Simulation summary

DFT-HSE06 run on Pt13Ag3 (P-6m2), Ir_Pt (next to 2 Ag and 10 Pt), 1 in every 26 substituted (remark: doubtful: it includes the strain energy of another functional's geometry) finished: energy of substitution = 0.54 eV